Ta (space group Im-3m), H interstitial at the 1/2⟨111⟩ screw dislocation, 1/2⟨111⟩ dislocation, line along ⟨111⟩, one defect every 8.5 Å along the dislocation by DFT (PBEsol) -> nearest-neighbor distance of H at the dislocation core 1.96 angstrom, Löwdin atomic charge of H at the dislocation core -0.10 e, core-centre distance of the minimum-energy site 2.2 angstrom, excess Voronoi volume of its most stable site in the clean dislocation core 1.6 %
SiC (space group F-43m), H_i at the 30° C-core Shockley partial, Burgers vector 1/6⟨112⟩, line along ⟨110⟩, glide plane (111), core structure: glide set, with its core atoms paired along the line, one defect per 12.3 Å of line by DFT (r2SCAN) -> d$_{NN}$(H) at the dislocation core, q = 0 1.10 angstrom, Löwdin atomic charge of H at the dislocation core (defect charge state 0) 0.17 e, distance r from the core center, most stable site, charge state 0 0.5 angstrom, excess Voronoi volume of its most stable site in the clean dislocation core, for charge state 0 3.6 %
GaSb (space group F-43m), H_i at the 30° Ga-core Shockley partial, Burgers vector 1/6⟨112⟩, line along ⟨110⟩, glide plane (111), core structure: glide set, with its core atoms paired along the line, one defect per 17.3 Å of line by DFT (r2SCAN) -> nearest-neighbor distance of H in bulk, q = +1 1.77 angstrom, Löwdin charge of H in the bulk, charge state +1 -0.09 e
BN (space group F-43m), interstitial H at the perfect screw dislocation, Burgers vector 1/2⟨110⟩, line along ⟨110⟩, lowest-energy core found, one defect per 10.2 Å of dislocation line by DFT (r2SCAN) -> d$_{NN}$(H) at the dislocation core, q = +1 1.11 angstrom, Löwdin atomic charge of H at the dislocation core (defect charge state +1) 0.33 e, distance r from the core center, most stable site, charge state +1 0.6 angstrom, excess Voronoi volume of its most stable site in the clean dislocation core, for charge state +1 7.8 %